Computed values

HSE run on InAlO3 (indium aluminum oxide) (space group R3c, rhombohedral) finished: theoretical band gap = 4.1 eV
r²SCAN run on Ag1 Cd1 O7 Sb2 (space group Imma, orthorhombic) finished: theoretical band gap = 0.5 eV
HSE run on B1 magnesium monoxide finished: theoretical band gap = 6.5 eV; vs lab value: band gap 7.5 eV (cubic)
HSE06+D3 run on ZrClF (space group R-3m) finished: theoretical band gap = 1.9 eV